DFT results

Within optB86b-vdW, a bilayer of HfSSe (Se-Hf-S from the bottom) on HfSSe (S-Hf-Se from the bottom) sliding from AbC AcB to AbC BaC stacking (stacking sequence read from the bottom up, capital letters denote anions) (remark: not checked against measurements; sensitive to the choice of valence shells) is found to have an interlayer binding energy of 21.30 meV Å⁻², an interlayer slip barrier of 13.35 meV per unit cell, an activation energy per unit area for layer sliding of 1.145 meV Å⁻² and a maximum interlayer shear stress of 272 MPa.
Within rev-vdW-DF2, a bilayer of GaSe-type GaInSe2 (Se-In-Ga-Se from the bottom) on GaSe-type GaInSe2 (Se-Ga-In-Se from the bottom) sliding from AbbA BccB to AbbA CaaC stacking (stacking sequence read from the bottom up, capital letters denote anions) (remark: not checked against measurements; sensitive to the choice of valence shells) is found to have an interlayer binding energy of 16.00 meV Å⁻², an interlayer slip barrier of 15.86 meV per unit cell, an activation energy per unit area for layer sliding of 1.201 meV Å⁻² and a maximum interlayer shear stress of 269 MPa.
Within rev-vdW-DF2, a parallel bilayer of CdI2-type PbCl2 sliding from AbC AbC to AbC BcA stacking (stacking sequence read from the bottom up, capital letters denote anions) (remark: not checked against measurements; this method probably binds layers somewhat too strongly) is found to have an interlayer binding energy (in AbC BcA stacking) of 11.04 meV/Å², a sliding energy barrier from AbC BcA stacking of 32.78 meV per unit cell, a sliding barrier per area (out of AbC BcA stacking) of 2.040 meV/Å² and a sliding barrier relative to AbC AbC stacking of 18.39 meV per unit cell.
a bilayer of PtSSe (S-Pt-Se from the bottom) on HfS2 sliding from AbC AcB to AbC BaC stacking (sites lettered from the bottom, anions in capitals, strained to a common lattice) was studied in LDA (remark: not checked against measurements; the LDA lacks long-range dispersion), where its interlayer binding energy in AbC AcB stacking equals 12.09 meV Å⁻².
a MoSSe homobilayer with atomic sequence Se-Mo-S-S-Mo-Se from the bottom, on the sliding pathway from AbA BcB to AbA CaC (+2% in-plane biaxial strain, sites labeled bottom to top, uppercase for anions and lowercase for cations) was studied in optB86b-vdW (remark: not checked against measurements; sensitive to the choice of valence shells), where its interlayer binding energy equals 25.02 meV Å⁻², its interlayer slip barrier equals 18.04 meV per unit cell, its activation energy per unit area for layer sliding equals 1.924 meV Å⁻² and its maximum interlayer shear stress equals 512 MPa.
a GaSe multilayer of 4 layers stacked AbbA-CaaC-BccB-CbbC (stacking sequence read from the bottom up, capital letters denote anions) was studied in LDA (remark: not checked against measurements; the LDA lacks long-range dispersion), where its E$_b$ per interface equals 8.85 meV Å⁻².